r2SCAN gives Ca(HF2)2 (Fddd) (at 300 K) a grain-interior phonon thermal conductivity parallel to a at 100 nm grain size of 3.5 W/(m K), an intragrain lattice thermal conductivity along b for a grain size of 100 nm of 3.3 W/(m K) and a phonon thermal conductivity in the c direction inside one 100 nm grain of 1.7 W/(m K).

r2SCAN predicts that MgSe2O7 (P-1) (at 300 K) has a grain-interior phonon thermal conductivity parallel to a at 100 nm grain size of 2.4 W/(m K), an intragrain lattice thermal conductivity along b for a grain size of 100 nm of 1.9 W/(m K) and a phonon thermal conductivity in the c direction inside one 100 nm grain of 1.4 W/(m K).

r2SCAN+rVV10 predicts that Pd(NO3)2 (P2_1/c, #14) (evaluated at temperature T = 300 K) has a grain-interior phonon thermal conductivity parallel to a at 100 nm grain size of 1.4 W/(m K), an intragrain lattice thermal conductivity along b for a grain size of 100 nm of 2.8 W/(m K) and a phonon thermal conductivity in the c direction inside one 100 nm grain of 3.9 W/(m K).

r2SCAN predicts that NZP-type RbZr2(PO4)3 (evaluated at temperature T = 300 K) has a grain-interior phonon thermal conductivity parallel to a at 100 nm grain size of 1.5 W/(m K), an intragrain lattice thermal conductivity along b for a grain size of 100 nm of 1.5 W/(m K) and a phonon thermal conductivity in the c direction inside one 100 nm grain of 1.6 W/(m K).

r2SCAN predicts that SbB3O6 (C2, #5) (evaluated at temperature T = 300 K) has a grain-interior phonon thermal conductivity parallel to a at 100 nm grain size of 7.7 W/(m K), an intragrain lattice thermal conductivity along b for a grain size of 100 nm of 3.3 W/(m K) and a phonon thermal conductivity in the c direction inside one 100 nm grain of 3.5 W/(m K).

r2SCAN predicts that VSbO5 (C2/c) (at 300 K) has a grain-interior phonon thermal conductivity parallel to a at 100 nm grain size of 4.0 W/(m K), an intragrain lattice thermal conductivity along b for a grain size of 100 nm of 3.2 W/(m K) and a phonon thermal conductivity in the c direction inside one 100 nm grain of 5.0 W/(m K).

r2SCAN predicts that Cs3(B12H12)Br (R-3m) (at 300 K) has a grain-interior phonon thermal conductivity parallel to a at 100 nm grain size of 0.47 W/(m K), an intragrain lattice thermal conductivity along b for a grain size of 100 nm of 0.47 W/(m K) and a phonon thermal conductivity in the c direction inside one 100 nm grain of 0.51 W/(m K).

r2SCAN predicts that Ba2CaB6O12 (R-3c, #167) (evaluated at temperature T = 300 K) has a grain-interior phonon thermal conductivity parallel to a at 100 nm grain size of 2.1 W/(m K), an intragrain lattice thermal conductivity along b for a grain size of 100 nm of 2.1 W/(m K) and a phonon thermal conductivity in the c direction inside one 100 nm grain of 1.4 W/(m K).

r2SCAN gives CaV2O6 (C2/c, #15) (evaluated at temperature T = 300 K) a grain-interior phonon thermal conductivity parallel to a at 100 nm grain size of 2.1 W/(m K), an intragrain lattice thermal conductivity along b for a grain size of 100 nm of 1.6 W/(m K) and a phonon thermal conductivity in the c direction inside one 100 nm grain of 4.1 W/(m K).

r2SCAN predicts that EuB2O4 (Pbcn) (at 300 K) has a grain-interior phonon thermal conductivity parallel to a at 100 nm grain size of 2.2 W/(m K), an intragrain lattice thermal conductivity along b for a grain size of 100 nm of 9.9 W/(m K) and a phonon thermal conductivity in the c direction inside one 100 nm grain of 1.6 W/(m K).

r2SCAN gives azurite Cu3(CO3)2(OH)2 (evaluated at temperature T = 300 K) a grain-interior phonon thermal conductivity parallel to a at 100 nm grain size of 3.0 W/(m K), an intragrain lattice thermal conductivity along b for a grain size of 100 nm of 2.9 W/(m K) and a phonon thermal conductivity in the c direction inside one 100 nm grain of 3.1 W/(m K).

r2SCAN gives Cu3GeO2(PO4)2 (P2_1/m, #11) (evaluated at temperature T = 600 K) a grain-interior phonon thermal conductivity parallel to a at 100 nm grain size of 1.6 W/(m K), an intragrain lattice thermal conductivity along b for a grain size of 100 nm of 1.6 W/(m K) and a phonon thermal conductivity in the c direction inside one 100 nm grain of 1.3 W/(m K).

r2SCAN gives SrCa(CO3)2 (Pmc2_1, #26) (evaluated at temperature T = 300 K) a grain-interior phonon thermal conductivity parallel to a at 100 nm grain size of 1.4 W/(m K), an intragrain lattice thermal conductivity along b for a grain size of 100 nm of 1.6 W/(m K) and a phonon thermal conductivity in the c direction inside one 100 nm grain of 1.7 W/(m K).

r2SCAN+rVV10 predicts that C4H4CdN10 (Pbcn, #60) (evaluated at temperature T = 300 K) has an intragrain lattice thermal conductivity along b for a grain size of 100 nm of 1.6 W/(m K).

r2SCAN gives YCu3(OH)6Cl3 (P-3m1) (at 300 K) a phonon thermal conductivity in the c direction inside one 100 nm grain of 1.0 W/(m K).

r2SCAN+U predicts that KV(HPO3)2 (Cmc21) (at 300 K) has a phonon thermal conductivity in the c direction inside one 100 nm grain of 0.58 W/(m K).

r2SCAN+U gives SrMgCr(PO4)2 (P-1, #2) (evaluated at temperature T = 300 K) a grain-interior phonon thermal conductivity parallel to a at 100 nm grain size of 1.8 W/(m K) and a phonon thermal conductivity in the c direction inside one 100 nm grain of 1.6 W/(m K).

r2SCAN predicts that KLaP4O12 (P21) (at 300 K) has a grain-interior phonon thermal conductivity parallel to a at 100 nm grain size of 1.3 W/(m K) and a phonon thermal conductivity in the c direction inside one 100 nm grain of 0.85 W/(m K).

r2SCAN+U predicts that Fe2(HPO3)3 (P6_3/m, #176) (evaluated at temperature T = 600 K) has a phonon thermal conductivity in the c direction inside one 100 nm grain of 3.6 W/(m K).

r2SCAN predicts that YBO2Te (Cmc2_1, #36) (evaluated at temperature T = 300 K) has a grain-interior phonon thermal conductivity parallel to a at 100 nm grain size of 4.2 W/(m K), an intragrain lattice thermal conductivity along b for a grain size of 100 nm of 1.3 W/(m K) and a phonon thermal conductivity in the c direction inside one 100 nm grain of 8.9 W/(m K).

r2SCAN+U gives Y2Co(SO4)2(TeO3)2 (P-1) (at 300 K) a grain-interior phonon thermal conductivity parallel to a at 100 nm grain size of 2.3 W/(m K), an intragrain lattice thermal conductivity along b for a grain size of 100 nm of 1.6 W/(m K) and a phonon thermal conductivity in the c direction inside one 100 nm grain of 1.6 W/(m K).

r2SCAN+rVV10 predicts that Lu(OH)2Cl (Pnma) (at 300 K) has a grain-interior phonon thermal conductivity parallel to a at 100 nm grain size of 1.2 W/(m K).

r2SCAN+rVV10 predicts that Pt(SO4)2 (C2/m) (at 600 K) has a grain-interior phonon thermal conductivity parallel to a at 100 nm grain size of 1.1 W/(m K), an intragrain lattice thermal conductivity along b for a grain size of 100 nm of 0.39 W/(m K) and a phonon thermal conductivity in the c direction inside one 100 nm grain of 6.8 W/(m K).

r2SCAN gives Sr6Co(CN2)2N3 (P2_12_12, #18) (evaluated at temperature T = 300 K) a phonon thermal conductivity in the c direction inside one 100 nm grain of 2.1 W/(m K).

r2SCAN+U gives CaVP4O12 (C2/c, #15) (evaluated at temperature T = 300 K) a grain-interior phonon thermal conductivity parallel to a at 100 nm grain size of 1.4 W/(m K), an intragrain lattice thermal conductivity along b for a grain size of 100 nm of 1.9 W/(m K) and a phonon thermal conductivity in the c direction inside one 100 nm grain of 1.6 W/(m K).

r2SCAN gives CsCdP3O9 (Pnma, #62) (evaluated at temperature T = 300 K) an intragrain lattice thermal conductivity along b for a grain size of 100 nm of 0.91 W/(m K) and a phonon thermal conductivity in the c direction inside one 100 nm grain of 0.87 W/(m K).

r2SCAN predicts that CuAuF6 (R-3, #148) (evaluated at temperature T = 300 K) has a grain-interior phonon thermal conductivity parallel to a at 100 nm grain size of 4.5 W/(m K), an intragrain lattice thermal conductivity along b for a grain size of 100 nm of 4.5 W/(m K) and a phonon thermal conductivity in the c direction inside one 100 nm grain of 6.6 W/(m K).

r2SCAN gives CaH2P4O12 (P21/c) (at 300 K) a grain-interior phonon thermal conductivity parallel to a at 100 nm grain size of 1.5 W/(m K), an intragrain lattice thermal conductivity along b for a grain size of 100 nm of 1.8 W/(m K) and a phonon thermal conductivity in the c direction inside one 100 nm grain of 3.0 W/(m K).

r2SCAN+U gives Rb2Ni(H2P2O7)2·2H2O (P-1, #2) (evaluated at temperature T = 300 K) a grain-interior phonon thermal conductivity parallel to a at 100 nm grain size of 1.3 W/(m K) and a phonon thermal conductivity in the c direction inside one 100 nm grain of 1.3 W/(m K).

r2SCAN+U predicts that Fe(SO4)F (C2/c, #15) (evaluated at temperature T = 300 K) has a grain-interior phonon thermal conductivity parallel to a at 100 nm grain size of 5.1 W/(m K), an intragrain lattice thermal conductivity along b for a grain size of 100 nm of 1.9 W/(m K) and a phonon thermal conductivity in the c direction inside one 100 nm grain of 4.5 W/(m K).

r2SCAN+rVV10 predicts that GeOSe (P21/c) (at 300 K) has a grain-interior phonon thermal conductivity parallel to a at 100 nm grain size of 0.62 W/(m K), an intragrain lattice thermal conductivity along b for a grain size of 100 nm of 2.4 W/(m K) and a phonon thermal conductivity in the c direction inside one 100 nm grain of 3.3 W/(m K).

r2SCAN predicts that CaSO4 (P6422) (at 600 K) has a phonon thermal conductivity in the c direction inside one 100 nm grain of 1.9 W/(m K).